Computed values

r²SCAN run on hexagonal CoRu₃ in P-6m2 finished: σ_abs/V for a small spherical nanoparticle in water at λ = 400–700 nm = 6.0 μm²/μm³, σ_abs/V for a small spherical nanoparticle in water at λ = 700–1350 nm = 2.4 μm²/μm³
r²SCAN run on orthorhombic PdPt₂Sc₂Zn in Ibam finished: σ_abs/V for a small spherical nanoparticle in water at λ = 400–700 nm = 15 μm²/μm³, σ_abs/V for a small spherical nanoparticle in water at λ = 700–1350 nm = 4.7 μm²/μm³
r²SCAN run on tetragonal Ni₁₂SbSn₃ in P4/mmm finished: σ_abs/V for a small spherical nanoparticle in water at λ = 400–700 nm = 21 μm²/μm³, σ_abs/V for a small spherical nanoparticle in water at λ = 700–1350 nm = 2.8 μm²/μm³
r²SCAN run on tetragonal Ca₂InSn₂ in P4/mbm finished: σ_abs/V for a small spherical nanoparticle in water at λ = 400–700 nm = 13 μm²/μm³, σ_abs/V for a small spherical nanoparticle in water at λ = 700–1350 nm = 7.0 μm²/μm³
r²SCAN run on tetragonal AgGa₉In₂ in P4/mmm finished: σ_abs/V for a small spherical nanoparticle in water at λ = 400–700 nm = 4.1 μm²/μm³, σ_abs/V for a small spherical nanoparticle in water at λ = 700–1350 nm = 1.1 μm²/μm³
r²SCAN run on trigonal Cd₂EuP₂ in P-3m1 finished: σ_abs/V for a small spherical nanoparticle in water at λ = 400–700 nm = 5.3 μm²/μm³, σ_abs/V for a small spherical nanoparticle in water at λ = 700–1350 nm = 2.6 μm²/μm³
r²SCAN+rVV10 run on monoclinic IrLa₄PtSe₂ in P2/m finished: σ_abs/V for a small spherical nanoparticle in water at λ = 400–700 nm = 8.4 μm²/μm³, σ_abs/V for a small spherical nanoparticle in water at λ = 700–1350 nm = 13 μm²/μm³
r²SCAN run on tetragonal AgLa₃ in P4/mmm finished: σ_abs/V for a small spherical nanoparticle in water at λ = 400–700 nm = 19 μm²/μm³, σ_abs/V for a small spherical nanoparticle in water at λ = 700–1350 nm = 3.9 μm²/μm³
r²SCAN+rVV10 run on Y2CuSb4 in P-4m2 finished: σ_abs/V for a small spherical nanoparticle in water at λ = 400–700 nm = 17 μm²/μm³, σ_abs/V for a small spherical nanoparticle in water at λ = 700–1350 nm = 5.8 μm²/μm³
r²SCAN run on TiCoRuGe in F-43m finished: σ_abs/V for a small spherical nanoparticle in water at λ = 400–700 nm = 5.7 μm²/μm³, σ_abs/V for a small spherical nanoparticle in water at λ = 700–1350 nm = 2.9 μm²/μm³
r²SCAN run on La3ScIn12 in P4/mmm finished: σ_abs/V for a small spherical nanoparticle in water at λ = 400–700 nm = 17 μm²/μm³, σ_abs/V for a small spherical nanoparticle in water at λ = 700–1350 nm = 3.3 μm²/μm³
r²SCAN run on MoRu3 in Imm2 finished: σ_abs/V for a small spherical nanoparticle in water at λ = 400–700 nm = 6.3 μm²/μm³, σ_abs/V for a small spherical nanoparticle in water at λ = 700–1350 nm = 2.8 μm²/μm³